DFT results

single osmium adatom on the bare NiSi(010) surface indexed in the Pnma setting with b as the smallest lattice parameter
functional: r2SCAN+rVV10
remark: the thin slab distorts; the surface is metastable, as it has a lower form
closest Si separation at the diffusion saddle point (lowest-barrier hop): 2.25 angstrom
transition-state height above the clean surface's topmost atom, for the lowest-barrier hop: 0.17 angstrom
Bader charge at the saddle point of the lowest-barrier hop: -1.28 e
absolute Hirshfeld spin moment of the adatom at the saddle point of the easiest hop: 0.00 μB